{"compound": "dehydrated amorphous SiO2 with 1.4 free OH groups per nm² and strained, exposed Si atoms", "system": "reaction PCl3 → PCl2* + Cl* (opening one of the surface's Si-O bonds), 1.45 nm² periodic slab, gas held at 10 Pa", "method": "transition-state theory on ωB97M-V//r2SCAN+rVV10", "remark": "r2SCAN+rVV10 missed its lab check on sticking probabilities; one patch of a glass that a learned potential made; the slab has a lower form", "Arrhenius activation energy of the reaction from the adsorbed state (250 °C) [eV]": 0.64, "log10 of the rate constant of the reaction from the adsorbed state in s⁻¹ (250 °C)": 5.3, "log10 of the reverse rate constant in s⁻¹ (250 °C)": -2.8, "log10 of the forward rate per site in s⁻¹, ignoring the reverse reaction (250 °C)": -1.2}